DFT results

According to DFT-r2SCAN, orthorhombic Ca5ScAg6 [Cmmm, #65] has a minimum Sc–Ag interatomic distance of 2.96 Å and a minimum Ca–Ag interatomic distance of 3.07 Å.
According to r²SCAN+U+rVV10, monoclinic Ag3Co2Br8 [C2/m, #12] has a minimum Co–Br interatomic distance of 2.40 Å and a minimum Ag–Br interatomic distance of 2.67 Å.
According to DFT-r2SCAN, triclinic ScAl2B28 [P1, #1] has a NN B–B separation of 1.72 Å, a minimum Al–B interatomic distance of 2.03 Å and a minimum Sc–B interatomic distance of 2.41 Å.
According to r²SCAN+rVV10, CsAg2ZrCl8 [P-1] has a minimum Zr–Cl interatomic distance of 2.44 Å, a minimum Ag–Cl interatomic distance of 2.45 Å and a minimum Cs–Cl interatomic distance of 3.39 Å.
According to r²SCAN+rVV10, orthorhombic K3Mg2Br7 [Cmmm, #65] has a minimum Mg–Br interatomic distance of 2.59 Å and a minimum K–Br interatomic distance of 3.43 Å.
According to DFT-r2SCAN, hexagonal GdAu2Zn3 [P6/mmm, #191] has a NN Zn–Zn separation of 2.67 Å, a minimum Au–Zn interatomic distance of 2.69 Å and a minimum Gd–Au interatomic distance of 3.08 Å.
According to DFT-r2SCAN, hexagonal Zr3CoAl3Sn2 [P-62m, #189] has a minimum Co–Al interatomic distance of 2.54 Å, a minimum Zr–Co interatomic distance of 2.59 Å and a minimum Al–Sn interatomic distance of 2.81 Å.
At the DFT-r2SCAN level, orthorhombic CaMgNi2In4 [Amm2, #38] shows a minimum Ni–In interatomic distance of 2.64 Å, a minimum Mg–Ni interatomic distance of 2.77 Å and a minimum Ca–Ni interatomic distance of 2.83 Å.
According to r²SCAN+rVV10, BaZrSb2 [R-3m] has a minimum Zr–Sb interatomic distance of 2.97 Å and a minimum Ba–Sb interatomic distance of 3.43 Å.
At the DFT-r2SCAN level, monoclinic Gd(SO3)F [P21/m, #11] shows a minimum S–O interatomic distance of 1.50 Å and a minimum Gd–F interatomic distance of 2.22 Å.
At the DFT-r2SCAN level, monoclinic La2Mg3Ag2 [C2/m, #12] shows a NN Ag–Ag separation of 2.87 Å, a minimum Mg–Ag interatomic distance of 2.88 Å and a minimum La–Ag interatomic distance of 3.10 Å.
At the DFT-r2SCAN level, tetragonal Y6AgIn [I4/mmm, #139] shows a minimum Y–Ag interatomic distance of 3.22 Å, a minimum Y–In interatomic distance of 3.22 Å and a NN Y–Y separation of 3.52 Å.